Simulation summary

| Compound | Space group | System | Method | Remark | Result | experiment |
|---|---|---|---|---|---|---|
| Sc5Ag4In | #123 | - | DFT (LDA) | doubtful: it includes the strain energy of another functional's geometry | energy of formation -0.35 eV/atom | - |
| Fe9Al3O2 | P-3m1 | - | BEEF-vdW | doubtful: it includes the strain energy of another functional's geometry | energy of formation -0.22 eV/atom | - |
| Mg3WN4 | #12 | +0.5% biaxial strain in the (001) plane | mTASK | - | hole mass (harmonic mean over directions) 0.844 m_e | - |
| MgNbFeAl | F-43m | on the lattice of MgNbRuAl | DFT (LDA) | doubtful | hole mass (harmonic mean over directions) 0.930 m_e | - |
| Sc2Al3BN6 | #146 | - | PET-OMat-S (machine-learned potential) | - | volume 10.8 Å³/atom | - |
| PtAg3 | #194 | started as Cmcm | SOGGA | - | lowest optical phonon at the zone centre (negative if imaginary) -39.57 cm⁻¹ | - |
| Mn5In | #65 | +2% uniaxial strain along [010], other dimensions held | DFT (r2SCAN) | doubtful: it relaxed to a cell whose proportions differ from the given one's by over 8% | theoretical band gap 0.00 eV | - |
| Mg2Ni2Si3 | C2/m | +2% uniaxial strain along [100], other dimensions held | PET-OMAD-S (machine-learned potential) | - | energy relative to the unstrained cell 3.103 meV/atom; uniaxial stress, positive in tension 3.414 GPa | - |
| ZnHg2S2Se | #5 | - | vdW-DF2 | doubtful: it relaxed to a cell whose proportions differ from the given one's by over 8% | volume 27.2 Å³/atom | - |
| PbO2 | I41/amd | +2% biaxial strain in the (100) plane | DFT (r2SCAN) | - | theoretical band gap 0.00 eV | unstrained PbO2 (β, P42/mnm): optical gap 1.7 eV |
| Lu4SbSe3 | I4/mmm | - | HSEsol | - | theoretical band gap 0.00 eV | - |
| AmSb | R-3m | - | hybrid DFT (HSE06) | - | net moment 0.00 μB/atom | - |
| Ge3AsO4F3 | #146 | at 4 GPa | DFT (PBEsol) | - | hole mass (harmonic mean over directions) 2.130 m_e | - |
| Nb3Mn2Pd | #123 | - | DFT (r2SCAN) | doubtful: it includes the strain energy of another functional's geometry | energy of formation -0.04 eV/atom | - |
| Li2AgTaSe2S2 | #42 | - | DFT (LDA) | - | theoretical band gap 1.24 eV | - |
| Ca3PSb | #59 | - | DFT (PBEsol) | - | theoretical band gap 0.68 eV | - |